Computed values

Crystal & Space group & Theory & Result \\
\hline
NdNiGa4 & Cmcm & DFT (r2SCAN) & elastic constant (C44) 42.4 GPa; elastic constant (C55) 68.7 GPa; elastic constant (C66) 51.0 GPa \\
rhombohedral Pb$_{2}$CaI$_{6}$ & R-3m & r2SCAN+rVV10 & electron mass (in the ab plane) 0.28 m_e; electron mass (along c) 11 m_e \\
tetragonal RhNiCaP$_{2}$ & I-4m2 & DFT (r2SCAN) & magnetic moment 0.0 μB/atom \\
CaCrTi(PO4)3 & R3c & r2SCAN+U shifted to the HSE06 gap & onset of direct absorption at 1 per μm 3.95 eV; calculated onset above band gap 0.05 eV; onset of direct absorption at 10 per μm 4.98 eV; direct absorption at 589 nm 0.00 per μm; efficiency of an ideal solar cell 0.5 μm thick by direct absorption 0.0 % \\
monoclinic Rh$_{4}$Ni$_{5}$Co & C2/m & DFT (r2SCAN) & field gradient Vzz (Co) 1.98 ×10²¹ V/m²; field gradient's asymmetry (Co) 0.08; quadrupole coupling size (Co) 20.1 MHz; highest NQR line (Co) 4.30 MHz \\
tetragonal AuPt$_{6}$Fe & P4/mmm & DFT (r2SCAN) & interband ε2 (3 eV) 12; interband ε2 (5 eV) 5.0 \\
tetragonal Ga$_{4}$Cu$_{9}$Sr & I4/mcm & DFT (r2SCAN) & wavelength (dip in reflectance) 610 nm; reflectance (dip in reflectance) 56 % \\
orthorhombic CuCo$_{3}$Hf$_{4}$ & Pmm2 & DFT (r2SCAN) & resistivity times mean free path along worst axis 33.2 ×10⁻¹⁶ Ω m² \\